Simulation summary

gaseous Mo(CO)2, name: dicarbonylmolybdenum by PBE0-D3(BJ)//ωB97X-D3(BJ) (remark: not checked against measurements; a ground state's spin is unsure) => vertical first electron affinity 1.11 eV, adiabatic electron affinity (EA_a) 1.27 eV